{"formula": "monoclinic (P21/c) HfO2 with Ce on 6.25% of the cation sites", "case": "clamped to the polar phase's (111) plane at +2% biaxial strain, in its own lowest orientation, one quasi-random Hf30Ce2O64 cell", "xc": "r2SCAN+rVV10", "mean Born effective charge of Ce [e]": 5.55, "mean Born effective charge of Hf [e]": 5.19, "mean Born effective charge of O [e]": -2.61}
{"formula": "tetragonal HfO₂ in P42/nmc with Ce on 12.5% of cation sites, dopants filling adjacent cation planes in sequence, normal to c of the polar phase", "case": "Hf₂₈Ce₄O₆₄ supercell, cell shape and volume relaxed to zero stress", "xc": "r2SCAN+rVV10", "remark": "the tetragonal cell is distorted, and is tetragonal only on average", "mean Born effective charge of Ce [e]": 5.30, "mean Born effective charge of Hf [e]": 5.30, "mean Born effective charge of O [e]": -2.65}
{"formula": "monoclinic ZrO₂, space group P21/c, with Ce substituted on 6.25% of the cation sublattice", "case": "coherent with the (001) plane of the polar phase at +2% biaxial strain, in its own most stable orientation, one SQS supercell (Zr₃₀Ce₂O₆₄)", "xc": "r2SCAN+rVV10", "mean Born effective charge of Ce [e]": 5.49, "mean Born effective charge of Zr [e]": 5.33, "mean Born effective charge of O [e]": -2.67}
{"formula": "polar orthorhombic (Pca21) Hf0.5Zr0.5O2 with Ce on 6.25% of the cation sites", "case": "(001) film at -3% biaxial strain, one quasi-random Hf15Zr15Ce2O64 cell", "xc": "r2SCAN+rVV10", "mean Born effective charge of Ce [e]": 5.54, "mean Born effective charge of Hf [e]": 5.28, "mean Born effective charge of Zr [e]": 5.38, "mean Born effective charge of O [e]": -2.67}